- Pd4Au4Bi, (100) film, about 9 Å thick (on the ordered crystal's own axes): DFT (r2SCAN) vacuum work function 4.7 eV
- PtAgCu5Al (space group R3m), (11-20) surface, 8.3 Å film: DFT (PBEsol) vacuum work function 4.9 eV
- (100)-oriented LaPdGe2Si surface (space group I4mm, tetragonal), 8.9 Å thick layer: hybrid DFT (HSE06) vacuum work function 3.7 eV
- (001)-oriented Hf2Zr2N3 surface (space group C2/m, monoclinic), 10.8 Å thick layer: rev-vdW-DF2 vacuum work function 3.7 eV
- Hf2MnRh, thin (110)-oriented layer, approx. thickness 9 Å, Fe instead of the outermost Mn: hybrid DFT (HSE06) (remark: doubtful) vacuum work function 4.3 eV
- (110)-oriented Sc2CoGa surface (space group Fm-3m, cubic), 6.8 Å thick layer: DFT (r2SCAN) (remark: not the ground state; doubtful) vacuum work function 3.9 eV
- Ta3Cr, thin (110)-oriented layer, thickness ≈ 9 Å: optPBE-vdW vacuum work function 4.8 eV
- La3Pd (space group Cmcm), (110) surface, 3.7 Å film: HSE12 vacuum work function 2.5 eV
- InNbO3, neutral In-on-Nb antisite (In_Nb) in a sheet, 30-site supercell: DFT (PBEsol) (remark: doubtful) vacuum work function 5.1 eV
- (10-11)-oriented MgZr2 surface (space group C2/m, monoclinic), 5.5 Å thick layer: r2SCAN+SOC vacuum work function 3.5 eV
- V2SnO6 (space group P-31m), (11-20) surface, 9.7 Å film: DFT (PBEsol) vacuum work function 5.4 eV
- (010)-oriented SrRh2Ga2 surface (space group Fddd, orthorhombic), 7.8 Å thick layer: vdW-DF-cx vacuum work function 3.6 eV